DFT results

| Formula | Space group | Functional | Result |
|---|---|---|---|
| CdI2-type hafnium diselenide | - | rev-vdW-DF2 | G_H 24.50 GPa; polycrystalline Young's modulus (Hill) 59.59 GPa; stiffness matrix element C11 120.7 GPa; stiffness matrix element C12 24.39 GPa; stiffness matrix element C13 9.16 GPa |
| BiNa6SbO8 | P2 | MACE-MPA-0 (machine-learned potential) | atomic volume 13.2 Å3/atom |